{"formula": "Co3Pd2", "sg": "No. 166", "case": "AFM stacking of FM (11-20) layers", "xc": "DFT-PBEsol", "magnetic moment [μB per atom]": 0.00}
{"formula": "Zr6IrSb2", "sg": "No. 189", "case": "under biaxial strain of +1.2% in the (0001) plane", "xc": "DFT-r2SCAN", "density of states within about 0.2 eV of the Fermi level [states/eV per atom]": 0.623, "energy relative to the unstrained cell [meV/atom]": 4.192, "mean in-plane stress, positive in tension [GPa]": 2.727}
{"formula": "GdBi2O4Cl", "sg": "No. 123", "xc": "DFT-PBEsol", "lowest optical phonon at the zone centre (negative if imaginary) [cm⁻¹]": 55.38}
{"formula": "CCl3F3Ge", "sg": "No. 12", "case": "using the CCl3F3Si cell parameters", "xc": "BEEF-vdW", "remark": "doubtful", "hole mass (harmonic mean over directions) [m_e]": 3.234}